DFT results

| Crystal | Symmetry | System | experimental value | Theory | Refractive index at 589 nm including excitonic effects |
|---|---|---|---|---|---|
| GeO4Zr | I41/amd, No. 141 | +0.5% biaxial strain in the (001) plane | - | HSE06+BSE | 2.103 |
| Li2GaAlO4 | I-4 | - | - | HSE06+BSE | 1.826 |
| Al3AsP2 | P3m1, No. 156 | at 1 GPa | - | HSE06+BSE | 3.164 |
| BrHIY | P63mc, No. 186 | at 3 GPa | - | G0W0+BSE | 2.382 |
| AlN | F-43m, No. 216 | - | AlN (phase not stated): refractive index = 2.2 (single crystal, approximate, nearly constant over 400-600 nm) | G0W0+BSE | 2.261 |
| MgSiN2 | I-42d | at 15 GPa | - | HSE06+BSE | 2.118 |
| wurtzite GaN | P63mc | +1.2% uniaxial strain along [1-100] | unstrained GaN (hexagonal, P63mc): refractive index = 2.33 (at 1240 nm, at 1 eV) | HSE06+BSE | 2.472 |
| Sr6ZrO8 | Fm-3m | +4.5% uniaxial strain along [111], other dimensions held | - | HSE06+BSE | 1.975 |